Calculated properties

r2SCAN run on Sc3CoAg2 (Cmmm, No. 65), neutral vacant Ag site (next to 6 Ag and 8 Sc), 36-atom cell, from the pure elements finished: energy of formation = 1.39 eV
r2SCAN run on LaCoIrGe2 (I-4m2, No. 119), neutral Ge self-interstitial, 25-atom cell, from the pure elements finished: energy of formation = 3.18 eV
HSE06 run on Pt3Ag5 (P4/mmm, No. 123), neutral vacant Ag site (site 1 of 3), 32-atom cell, Pt-rich (remark: doubtful: it includes the strain energy of another functional's geometry) finished: energy of formation = 0.66 eV
PBEsol run on InAl2N3 (R3, No. 146), neutral vacant Al site (site 2 of 2), 24-atom cell, from the pure elements finished: energy of formation = 9.50 eV
PBEsol run on BaLaPt8B2 (P6/mmm, No. 191), neutral B-on-Pt antisite (6-fold site), 36-atom cell, from the pure elements finished: energy of formation = 1.75 eV
r2SCAN+SOC run on NbW5Mo2 (I4/mmm, No. 139), neutral vacant W site (next to 8 W), 32-atom cell, from the pure elements (remark: doubtful: it includes the strain energy of another functional's geometry) finished: energy of formation = 4.36 eV
SevenNet-0 (machine-learned potential) run on InGa2Al4N7 (R3m, No. 160), neutral vacant N site (site 4 of 7), 42-atom cell, from the pure elements finished: energy of formation = 4.26 eV
rev-vdW-DF2 run on Au5In8Sb2 (Cm, No. 8), neutral vacant In site (site 4 of 8), 45-atom cell, from the pure elements (remark: doubtful: it includes the strain energy of another functional's geometry) finished: energy of formation = 0.12 eV
LDA run on Ga4Al3P4As3 (Imm2, No. 44), neutral vacant P site (site 1 of 4), 28-atom cell, from the pure elements (remark: doubtful: it includes the strain energy of another functional's geometry) finished: energy of formation = 4.20 eV
MS0 run on InSe2, neutral Se-on-In antisite in a sheet, 24-atom cell, In-rich (remark: doubtful: it includes the strain energy of another functional's geometry) finished: energy of formation = 3.08 eV
r2SCAN run on Ta4NbVN6 (P-6, No. 174), neutral vacant Ta site (site 1 of 3), 36-atom cell, from the pure elements finished: energy of formation = 4.95 eV
SevenNet-0 (machine-learned potential) run on In6NPAs4 (Pm, No. 6), neutral vacant As site (site 2 of 4), 24-atom cell, from the pure elements finished: energy of formation = 1.32 eV
r2SCAN run on Pb3SnS4 (P21/m, No. 11), neutral vacant S site (next to 5 Pb and 1 Sn), 32-atom cell, from the pure elements finished: energy of formation = 2.30 eV
LDA run on NaTi2O4 (Fd-3m, No. 227), neutral interstitial N atom, 28-atom cell, from the pure elements (remark: doubtful: it includes the strain energy of another functional's geometry) finished: energy of formation = 1.59 eV
HSE06 run on Sc3O (P6322, No. 182), neutral vacant Sc site, 24-atom cell, O-rich (remark: doubtful: it includes the strain energy of another functional's geometry) finished: energy of formation = 0.05 eV
HSE06 run on Ba2Ti5O9 (P4/mmm, No. 123), neutral vacant O site (site 1 of 4), 32-atom cell, from the pure elements (remark: doubtful: it includes the strain energy of another functional's geometry) finished: energy of formation = 6.93 eV
PET-MAD-S 1.6 (machine-learned potential) run on Pd4Au3In2 (C2/m, No. 12), neutral vacant Au site (next to 3 Au, 3 In and 6 Pd), 36-atom cell, from the pure elements finished: energy of formation = 0.80 eV
r2SCAN run on Ti4TaN4 (I4/m, No. 87), neutral vacant Ti site, 36-atom cell, from the pure elements finished: energy of formation = 3.66 eV
r2SCAN run on Au5SiSb (P4/mmm, No. 123), neutral vacant Sb site, 28-atom cell, from the pure elements (remark: doubtful) finished: energy of formation = 0.18 eV
r2SCAN run on HfZrO4 (I41md), neutral O vacancy (site 1 of 5), 24-atom cell, from the pure elements finished: energy of formation = 6.31 eV
MS-B86bl run on ordered Hf0.5Ti0.5Zn (Fm-3m, No. 225), neutral vacant Hf site, 32-atom cell, from the pure elements (remark: doubtful: it includes the strain energy of another functional's geometry) finished: energy of formation = 1.91 eV
MS-PBEl run on Ag12InSn3 (P4/mmm, No. 123), neutral vacant Sn site (site 2 of 2), 32-atom cell, from the pure elements (remark: doubtful: it includes the strain energy of another functional's geometry) finished: energy of formation = 0.92 eV
HSE06 run on Sn2Pt3S3Se7 (P3m1, No. 156), neutral Pt self-interstitial, 45-atom cell, from the pure elements (remark: doubtful: it includes the strain energy of another functional's geometry) finished: energy of formation = 0.82 eV
r2SCAN run on ordered Ga0.625Al0.375Sb (Amm2, No. 38), neutral Ga-on-Sb antisite (site 3 of 5), 32-atom cell, from the pure elements finished: energy of formation = 1.90 eV